{"formula": "product adduct in the gas-phase ligand-exchange reaction of MoCl4 with Zn(C2H5)2 to give Mo(C2H5)Cl3 and Zn(C2H5)Cl", "case": "triplet state", "xc": "ωB97X-D3(BJ)", "entropy change from the isolated reactants at 298 K and 1 bar [J/(mol K)]": -180.7, "Mo–C bond length (additional bond between the reactants) [angstrom]": 2.47, "Mayer bond index of the additional Mo–C bond joining the two reactants": 0.24, "Mo–H bond length (additional bond between the reactants) [angstrom]": 2.06, "Mayer bond index of the additional Mo–H bond joining the two reactants": 0.20, "Cl···Zn separation in the shorter of the additional bonds joining the reactants [angstrom]": 2.55}
{"formula": "amorphous ternary oxide containing indium and gallium in a mole ratio of 1 to 1", "case": "O atom (bonded to 2 In and 1 Ga; 2.74 Å from the defect) at interstitial H (charge -1; as H on metal; nearest metals Ga at 1.6 Å, Ga at 2.5 Å, Ga at 2.5 Å, In at 2.9 Å and Ga at 3.2 Å)", "xc": "DFT (r2SCAN)", "remark": "such values missed their lab check; a learned potential made the glass; usually not the lowest form at this charge", "¹⁷O C_Q [MHz]": 4.75, "electric-field-gradient (EFG) asymmetry η": 0.41}
{"formula": "gas-phase dissociative ionization e⁻ + Co(OMe) → Co⁺ + OCH3 + 2 e⁻", "xc": "CCSD(T)//ωB97X-D3(BJ)", "remark": "not checked against measurements; a ground state's spin is unsure", "0 K thermochemical threshold energy [eV]": 10.62}
{"formula": "bare Cu(111)", "case": "Ge atom (bonded to 3 Cu of the surface) of reacted GeI4 (split into GeI (on Cu) and 3 × I (on Cu)), coverage 1.14 per nm²", "xc": "r2SCAN ΔSCF on r2SCAN+rVV10 geometries", "remark": "not checked against measurements; a 3p hole stands in for the 3d one; other products may be lower", "Ge 3d5/2 CLS relative to Ge coordinated to 4 I in an isolated GeI4 molecule, with the pre-adsorption surface work function added [eV]": -4.46, "Ge 3d5/2 binding-energy shift excluding final-state relaxation, with the pre-adsorption surface work function added (reference: Ge bonded to 4 I in gas-phase GeI4) [eV]": -1.76, "screening contribution to the Ge 3d5/2 binding energy shift with respect to Ge bound to 4 I in gaseous GeI4, with the work function of the adsorbate-free surface added [eV]": -2.70}
{"formula": "Ru(EtCp)2 adsorbed on Si0.5Ge0.5(100), with OH on each dimer's Si and H on its Ge, on alternate sides of the row", "case": "non-dissociative adsorption, θ = 0.82 nm⁻²", "xc": "ωB97M-V//r2SCAN+rVV10", "remark": "not checked against measurements; one random arrangement of the alloy", "E_ads (negative for stable adsorption) [eV]": -1.02}
{"formula": "romarchite (SnO)", "case": "Cu atom occupying a Sn lattice site (Cu_Sn)", "xc": "r2SCAN+rVV10 with HSE06 band edges", "remark": "a further charge may be stable; this method missed its lab check", "only thermodynamically stable charge state [e]": 0.00}
{"formula": "GaAs (F-43m) with S on 3.12% of the As sites (6.9×10²⁰ cm⁻³)", "case": "periodic array of neutral dopants, at the undoped r2SCAN lattice, no spin-orbit coupling", "xc": "DFT (r2SCAN)", "remark": "not checked against measurements; the sampled k-points may miss some valleys", "Fermi level position above the CBM (pristine host, same electron density, compensating jellium) [eV]": 0.744}
{"formula": "the reaction Ta(CH3O)3* → Ta(CH3O)2* + CH3O* on Al-terminated Al3Ta(110)", "xc": "rev-vdW-DF2", "remark": "this method puts whole depositions too far uphill", "reaction energy at infinite separation of the adsorbed species [eV]": 0.34}
{"formula": "SiO adsorbed on Si-terminated PtSi(011) (axes b < a < c)", "xc": "rev-vdW-DF2", "remark": "this method missed its lab check", "adsorption energy (negative values indicate binding) [eV]": -2.61, "E_form (ref. H2O(g), SiH4(g), H2(g)) [eV]": -1.30}
{"formula": "Ti-substituted Pca2₁ HfO2, 6.25% of cation sites", "case": "(001) film with εxx = εyy = 0% in the film plane, one quasirandom Hf30Ti2O64 supercell, monodomain, index 1 for the long axis, index 3 for the polarization direction relative to fluorite", "xc": "DFT-PBEsol", "remark": "not checked against measurements", "substrate-clamped piezoelectric constant d33,f in the out-of-plane direction [pm/V]": -3.93}
{"formula": "cubic Mo", "sg": "Im-3m, cubic", "case": "free-standing [100] NW (diameter 0.75 nm), 9 atoms per unit cell, T = 300 K, transport along the wire axis", "xc": "PBEsol on rescaled r2SCAN geometries", "remark": "not checked against measurements; functionals differ widely on its moments", "ballistic conductance Gb with EF shifted by -0.2 eV [G₀]": 11.9, "ballistic conductance Gb with EF shifted by -0.1 eV [G₀]": 13.5, "ballistic conductance Gb with EF shifted by +0.1 eV [G₀]": 11.9, "ballistic conductance Gb with EF shifted by +0.2 eV [G₀]": 10.4}
{"formula": "an isolated pair of neutral Si and Pd atoms", "case": "lowest electronic state found, head-on collision, by centre-of-mass energy", "xc": "scalar-relativistic r2SCAN", "remark": "not checked against measurements", "minimum interatomic separation R_min in a collision at 1 eV [angstrom]": 1.618, "minimum interatomic separation R_min in a collision at 3 eV [angstrom]": 1.554, "minimum interatomic separation R_min in a collision at 10 eV [angstrom]": 1.417, "minimum interatomic separation R_min in a collision at 30 eV [angstrom]": 1.229, "minimum interatomic separation R_min in a collision at 100 eV [angstrom]": 0.995, "minimum interatomic separation R_min in a collision at 300 eV [angstrom]": 0.770}
{"formula": "amorphous Si2N2O", "case": "reaction Si-O + NH3 → Si-NH2 + H-O of one molecule with one Si-O bond, at one 1.64 Å bond picked as typical, with the attacked Si bonded to 1 O and 3 N, and the leaving O to 2 Si at an angle of 114° to the bond", "xc": "r2SCAN+rVV10", "remark": "a learned potential made the glass; the attacked bond doesn't fully break", "zero-point correction to ETS, with the free gas and the empty glass as reference [eV]": 0.05}
{"formula": "zinc on the Al sublattice at the Σ5 (210)[001] symmetric tilt grain boundary in L1₂-ordered Al3Sc", "case": "2.68 solutes per nm² of boundary", "xc": "r2SCAN + Landauer transport", "remark": "this method missed its lab check on pure metals' clean boundaries; may not be converged", "ΔRA relative to the clean boundary [fΩ m²]": 0.33, "area-specific resistance [fΩ m²]": 1.87, "mean electron reflection probability [%]": 51.8, "Landauer–Büttiker conductance per unit area [×10¹⁵ S/m²]": 0.2774}
{"formula": "Cr + Te system (two neutral atoms in free space)", "case": "lowest state found, a positive value means Te is the positive end of the dipole", "xc": "scalar-relativistic r2SCAN", "dipole moment at R = 0.7 Å [D]": 0.12, "dipole moment at R = 0.8 Å [D]": -3.01, "dipole moment at R = 0.9 Å [D]": -3.01, "dipole moment at R = 1 Å [D]": -2.24, "dipole moment at R = 1.1 Å [D]": -0.80, "dipole moment at R = 1.2 Å [D]": -0.54}
{"formula": "Ne + Ba system (two neutral atoms in free space)", "case": "lowest state identified, spin-unrestricted SCF", "xc": "scalar-relativistic r2SCAN", "2M_S at R = 2 Å": 0.00, "2M_S at R = 2.2 Å": 0.00, "2M_S at R = 2.4 Å": 0.00, "2M_S at R = 2.6 Å": 0.00, "2M_S at R = 2.8 Å": 0.00, "2M_S at R = 3 Å": 0.00}
{"formula": "amorphous In-Ga-Zn-O (In:Ga:Zn = 5:1:3)", "case": "O atom (neighbours Ga at 1.85 Å (which has 4 O), Zn at 2.00 Å (4 O), In at 2.11 Å (6 O); 2.42 Å from the defect) at interstitial H (charge 0; as H on metal; nearest metals Zn at 1.7 Å, In at 2.2 Å, Zn at 2.6 Å, Ga at 3.0 Å and Ga at 3.2 Å)", "xc": "LAK on r2SCAN geometries", "remark": "a learned potential made the glass; the structure isn't a minimum in HSE06; this form is never the stable one in HSE06", "Fermi contact coupling A_iso of ¹⁷O [MHz]": -38.9, "principal ¹⁷O hyperfine coupling constant of smallest magnitude [MHz]": -18.3, "¹⁷O hyperfine principal value (intermediate in magnitude) [MHz]": -19.1, "largest-magnitude principal value of the ¹⁷O hyperfine tensor [MHz]": -79.3}
{"formula": "gas-phase ion-pair formation e⁻ + InH2(OEt) → InH(OEt)⁺ + H⁻ + e⁻", "xc": "CCSD(T)//ωB97X-D3(BJ)", "remark": "not checked against measurements", "0 K thermochemical threshold energy [eV]": 9.03}
{"formula": "rock salt Al0.67Sc0.33N with Si on 18.8% of the cation sites and compensating vacancies on 6.25% of the cation sites", "case": "stress-free, one quasi-random Al20Sc16Si9N48 cell", "xc": "r2SCAN+rVV10", "remark": "not checked against measurements", "a-axis lattice constant [angstrom]": 4.213}
{"formula": "CCHCHO adsorbed on the Ru (0001) facet", "xc": "rev-vdW-DF2", "adsorbate net charge from Bader charge analysis [e]": -0.81, "work function shift on adsorption at 1 adsorbate per 1.02 nm² [eV]": -0.47, "largest harmonic frequency of the adsorbed species [cm^-1]": 3044}
{"formula": "polar o-phase (Pca21) HfO2 (111) film with 6 layers of metal ions and vacuum on both sides", "case": "bulk P ∥ c, clean slab", "xc": "one-shot HSE06 on r2SCAN+rVV10 orbitals and geometries", "remark": "not checked against measurements; includes the effect of the field from its faces' net charge", "surface excess energy per unit area relative to the parent crystal, averaged over both sides [J m⁻²]": 1.390, "relative energy ΔE referenced to monoclinic P21/c bulk [meV per cation]": 396.6}
{"formula": "the gas-phase silylation Ga(CH3)3 + SiH2Cl2 → Ga(SiHCl2)(CH3)2 + CH4", "xc": "ωB97X-D3(BJ)", "reaction entropy change ΔS at 298 K and a pressure of 1 bar [J/(mol K)]": -2.7, "ΣZPE(products) − ΣZPE(reactants) [kJ mol⁻¹]": 4.2}
{"formula": "monoclinic Ga2O3", "sg": "C2/m, monoclinic", "case": "β-Ga₂O₃-type cell with a longest and b shortest, β = 104°, compressive strain applied along [010], otherwise stress-free", "xc": "DFT (r2SCAN)", "lowest vibrational frequency of a small supercell strained 8% in compression (rigid translations removed, imaginary shown as negative) [THz]": 2.89, "lowest vibrational frequency of a small supercell strained 10% in compression (rigid translations removed, imaginary shown as negative) [THz]": 2.77}
{"formula": "gas-phase dissociative electron attachment e⁻ + BH2(NEt2) → BH2 + NEt2⁻", "xc": "r2SCAN-D4//ωB97X-D3(BJ)", "remark": "not checked against measurements", "0 K thermochemical threshold energy [eV]": 4.65}
{"formula": "InGaZnO4 quenched into the amorphous state at 270 K ps⁻¹", "case": "Zn atom (bonded to 4 O; 3.87 Å from the defect) at an O vacancy (charge 0; the missing O was bonded to 1 In and 2 Zn; nearest metals Zn at 1.7 Å, Zn at 1.7 Å, In at 2.5 Å, Ga at 3.6 Å and Zn at 3.6 Å)", "xc": "LAK on r2SCAN geometries", "remark": "such values missed their lab check; a learned potential made the glass", "⁶⁷Zn quadrupole coupling constant (C_Q) [MHz]": 28.8}
{"formula": "clean (100)-oriented TiN surface", "case": "surface Ti atom (bonded to 5 N, and to Cl of the adsorbate; 0.1 Å below the adsorbate-free surface's top heavy atom) beside intact adsorbed AlMe2Cl, θ = 0.86 nm⁻²", "xc": "r2SCAN ΔSCF on r2SCAN+rVV10 geometries", "remark": "its lab check passed, but had no case like this; its calibration, in a metal, may not carry over", "binding energy Eb of the titanium 2p3/2 level with respect to the Fermi energy after calibration to one experimental line [eV]": 454.81}
{"formula": "rhombohedral BaTiO3", "sg": "R3m", "case": "As on Ti's site, with the pure elements as reservoirs", "xc": "r2SCAN with HSE06 band edges", "remark": "not checked against measurements", "ΔHf (EF = E_VBM + Eg/2) [eV]": 6.41, "equilibrium charge state for a mid-gap Fermi level [e]": 1}
{"formula": "amorphous ternary oxide containing indium and gallium in a mole ratio of 3 to 1", "case": "O atom (bonded to 4 In; 3.29 Å from the defect) at an O vacancy holding two H (charge +2; as one H on metal and a hydroxyl; the missing O was bonded to 3 In; nearest metals In at 1.8 Å, In at 2.2 Å, In at 2.3 Å, In at 3.7 Å and In at 3.7 Å)", "xc": "DFT (r2SCAN)", "remark": "not checked against measurements; a learned potential made the glass; without the cell's charged background, about 0.2 eV higher per unit of positive charge; with the core hole its sign may differ", "initial-state O 1s core-level binding energy shift relative to the O average in the defect-free film [eV]": -0.01, "initial-state O 1s core-level shift (CLS) from the same atom's binding energy in the pristine structure [eV]": 0.21}
{"formula": "cubic In4AsP3", "sg": "P-43m, cubic", "case": "O atom occupying a P lattice site (O_P), atomically ordered alloy", "xc": "r2SCAN+rVV10 with HSE06 band edges", "remark": "a charge may not be stable; such peaks were too low in GaN; this method missed its lab check on levels", "luminescence peak if a centre of charge 0 captures a hole radiatively [eV]": 0.80}
{"formula": "O-vacancy defect near the interface between Al2O3 and Si(001)", "case": "in amorphous Al2O3, 5.4 Å from interface 1 (Al2O3 on the top Si(001) surface), site bonded to 4 Al", "xc": "hybrid DFT (HSE06)", "remark": "one site in one model; one charge is only metastable; not converged with the cell's size; a lower structure may be missing; this method missed its lab check", "thermodynamic charge-state transition energy (+2/+1) from the top of the silicon valence band [eV]": 2.16, "E_CBM(Si) − ε(+2/+1) [eV]": -1.04, "trap energy ET − EV for the +2/+1 transition, with respect to the a-Al2O3 valence band [eV]": 4.78, "trap level (+2/+1) below EC of a-Al2O3 [eV]": 0.65, "thermodynamic charge-state transition energy (+2/0) from the top of the silicon valence band [eV]": 1.61, "E_CBM(Si) − ε(+2/0) [eV]": -0.48}
{"formula": "Y/F co-substituted polar orthorhombic Hf0.5Zr0.5O2, Y at 6.25% of the cation sublattice and F at 3.12% of the anion sublattice", "case": "0 GPa, one Hf15Zr15Y2O62F2 quasirandom supercell, spatially uniform +P to −P switching, cross-plane oxygen motion through Pbcm", "xc": "DFT-PBEsol", "remark": "the same calculation in r2SCAN+rVV10 missed its lab check; real films switch at far lower fields", "intrinsic Ec from the steepest slope of the path (forward) [MV/cm]": 15.7, "intrinsic Ec from the steepest slope of the path (backward) [MV/cm]": 15.7}
{"formula": "reaction RhCp(CO)2* + O* → Rh(cyclo[CCHCHCHCH])(CO)2* + OH* on Rh(111)", "xc": "r2SCAN+rVV10//rev-vdW-DF2", "remark": "the same calculation in rev-vdW-DF2 missed its lab check; the slab's lower magnetic state isn't used", "barrier height from the separately adsorbed reactants [eV]": 1.13}